Calculated properties

DFT-LDA gives cubic LiRuIn2 in Fm-3m, no. 225 (compare: mixture) a theoretical Eg (LDA) of 0.00 eV.
DFT-LDA gives orthorhombic TaVH3 in Cmme, no. 67 (compare: mixture) a theoretical Eg (LDA) of 0.00 eV.
DFT-LDA predicts that tetragonal Li6Ba2Au in P4mm, no. 99 (compare: mixture) has a theoretical Eg (LDA) of 0.00 eV.